Simulation summary

Compound  Space group  Theory  ΔE_f [eV per atom]
Zn₃HgSe₄  Pmm2  SevenNet-l3i5 (machine-learned potential)  -0.57